Computed values

- CeNiP (space group P63/mmc): DFT (r2SCAN) volume per atom 18.0 Å³ per atom
- antiperovskite Ni₃GaC: DFT (r2SCAN) volume per atom 10.5 Å³ per atom
- Pt₃CuAs₈ (space group R3̄, no. 148): DFT (r2SCAN) volume per atom 18.0 Å³ per atom
- In₂Zr₃S₈Br₂ (space group C2/m, no. 12): r2SCAN+rVV10 volume per atom 24.5 Å³ per atom
- CsSbO₂ (space group Pbcm, no. 57): r2SCAN+rVV10 volume per atom 23.7 Å³ per atom
- YNb₄TcRu₄ (space group R3̄m, no. 166): DFT (r2SCAN) volume per atom 16.5 Å³ per atom
- chalcopyrite lithium indium ditelluride: r2SCAN+rVV10 volume per atom 32.7 Å³ per atom
- Mn₂Fe₂N (space group P4/mmm, no. 123): DFT (r2SCAN) volume per atom 11.5 Å³ per atom